1. hexagonal Ag₃Au₃Al₂ (P6̄2m): r2SCAN nearest neighbours (Au–Al) 2.67 Å, nearest neighbours (Ag–Al) 2.89 Å